| Formula | Space group | Functional | Remark | Magnetization M [μB/atom] |
|---|---|---|---|---|
| Ti4Cu5Ni | No. 123 | LDA | doubtful | 0.00 |